LDA predicts that Ruddlesden-Popper Sr2TiO4 with 2 Pb for Sr in 4 formula units (lowest arrangement found, stress-free, space group P-1, the ideal Ruddlesden-Popper cell's axes a ≤ b) (remark: the same calculation in r2SCAN+rVV10 missed its lab check) has a soft-mode wavenumber along a of 97 cm⁻¹, a soft-mode frequency ω_s in the b direction of 147 cm⁻¹, a soft-mode wavenumber along c of 206 cm⁻¹, an a-axis soft-mode contribution normalized to the a-axis ionic dielectric constant of 0.11, a relative contribution of the soft mode to the lattice dielectric constant along b of 0.22 and a ratio of the soft-mode dielectric strength to the ionic permittivity along c of 0.26.

r2SCAN+rVV10 predicts that the layered Ruddlesden-Popper perovskite Ca3Ti2O7 ((001) film at -2% biaxial strain, space group Cmc21, the ideal Ruddlesden-Popper cell's axes a ≤ b) (remark: this method missed its lab check; the cell is polar, so this may be a frozen ferroelectric's response; r2SCAN+rVV10 missed a lab check of how strain shifts anatase's soft mode) has a soft-mode wavenumber along a of 123 cm⁻¹, a soft-mode frequency ω_s in the b direction of 123 cm⁻¹, a soft-mode wavenumber along c of 274 cm⁻¹, an a-axis soft-mode contribution normalized to the a-axis ionic dielectric constant of 0.20, a relative contribution of the soft mode to the lattice dielectric constant along b of 0.20 and a ratio of the soft-mode dielectric strength to the ionic permittivity along c of 0.24.

r2SCAN+rVV10 gives anatase TiO2 with 2 La for Ti and 2 F for O in 8 formula units (lowest arrangement found, stress-free, space group P-1, the ideal anatase cell's axes a ≤ b) (remark: this method missed its lab check; the anatase cell is partly reconstructed) a soft-mode wavenumber along a of 23 cm⁻¹, a soft-mode frequency ω_s in the b direction of 82 cm⁻¹, a soft-mode wavenumber along c of 23 cm⁻¹, an a-axis soft-mode contribution normalized to the a-axis ionic dielectric constant of 0.50, a relative contribution of the soft mode to the lattice dielectric constant along b of 0.26 and a ratio of the soft-mode dielectric strength to the ionic permittivity along c of 0.50.

LDA gives a superlattice of alternating rutile TiO2 and SnO2 layers in the (001) orientation (1 and 1 cation planes in turn, stress-free, space group Cmm2, the ideal rutile cell's axes a ≤ b) (remark: the same calculation in r2SCAN+rVV10 missed its lab check; the cell is polar, so this may be a frozen ferroelectric's response; undoped rutile TiO2 comes out much too soft) a soft-mode wavenumber along a of 237 cm⁻¹, a soft-mode frequency ω_s in the b direction of 237 cm⁻¹, a soft-mode wavenumber along c of 108 cm⁻¹, an a-axis soft-mode contribution normalized to the a-axis ionic dielectric constant of 0.32, a relative contribution of the soft mode to the lattice dielectric constant along b of 0.32 and a ratio of the soft-mode dielectric strength to the ionic permittivity along c of 0.71.